Calculated properties

| Compound | System | Method | min. WBI, Bi–O(ligand carboxyl) | Highest Wiberg bond index for coordination of the ligand's carboxyl oxygen to bismuth | Bi–O_w Wiberg bond index (min) | Maximum bismuth–water bond order (Wiberg) |
|---|---|---|---|---|---|---|
| aqueous [Bi(C2H3O2)2(H2O)5]⁺ ion | distorted dodecahedral, singlet, ligand bound by 3 carboxyl O; ligand, in any protonation state: acetate | ωB97M-V/SMD//B3LYP-D4 with no outer waters | 0.28 | 0.40 | 0.14 | 0.22 |